Calculated properties

At the a mean-field microkinetic model on rev-vdW-DF2 (worse than guessing on published processes) level, thermal atomic layer deposition of TiAl on the Al-terminated (110) surface of γ-TiAl by sequential exposure to Ti(CH3)Cl3 and AlH(CH3)2 (doses: 10 Pa for 2 s then 100 Pa for 10 s, with 5 s purges) (remark: this model missed its lab check; growth from the precursor alone may be false; the model has no sink for the precursor's carbon, so any that stays limits growth; some by-products' volatility is assumed; saturation is unsure, as dense layers rebuild the surface; self-limited growth, off the film's composition, with solid TiC favoured; the amount may depend on the film's assumed reach) shows a net Al GPC at 200 °C of 20 atoms/nm² and a net Ti GPC at 200 °C of 9.8 atoms/nm².
At the a mean-field microkinetic model on rev-vdW-DF2 (worse than guessing on published processes) level, thermal ALD of RuAl on Al-terminated RuAl(100) from Ru(dmbd)(CO)3, then Al(C2H5)3 (doses: 10 Pa for 2 s then 100 Pa for 10 s, with 5 s purges, dmbd: 2,3-dimethylbutadiene) (remark: this model missed its lab check; growth from the precursor alone may be false; the model has no sink for the precursor's carbon, so any that stays limits growth; no growth of RuAl, with solid C favoured; that may be false, as this functional puts deposition too far uphill) shows a net Al GPC at 100 °C of 0.00 atoms/nm² and a net Ru GPC at 100 °C of 0.00 atoms/nm².
According to a mean-field microkinetic model on optB88-vdW//rev-vdW-DF2 (worse than guessing on published processes), the Al3Sc thermal ALD recipe (pulse 1: Sc(Me-amd)3, pulse 2: AlH(CH3)2, starting surface: Al/Sc-terminated Al3Sc(111)) (doses: 10 Pa for 2 s then 100 Pa for 10 s, with 5 s purges, Me-amd: N,N'-dimethylacetamidinate) (remark: this model missed its lab check; the precursor already loosens a ligand as it lands; the model has no sink for the precursor's carbon, so any that stays limits growth; no growth of Al3Sc, with solid AlN favoured; that may be false, as this functional puts deposition too far uphill; the co-reactant alone keeps depositing its own metal; not yet steady) has a net Al GPC at 100 °C of 0.63 atoms/nm² and a net Sc GPC at 100 °C of 0.00 atoms/nm².
According to a mean-field microkinetic model on optB88-vdW//rev-vdW-DF2 (worse than guessing on published processes), the thermal ALD recipe for CoAl on CoAl(110) (Al/Co termination, pulse 1: Co(acac)2, pulse 2: AlH(CH3)2) (doses: 10 Pa for 2 s then 100 Pa for 10 s, with 5 s purges, acac: acetylacetonate) (remark: this model missed its lab check; the model has no sink for the precursor's carbon, so any that stays limits growth; no growth of CoAl, with solid C favoured; that may be false, as this functional puts deposition too far uphill) has a net Al GPC at 100 °C of 0.00 atoms/nm² and a net Co GPC at 100 °C of 0.00 atoms/nm².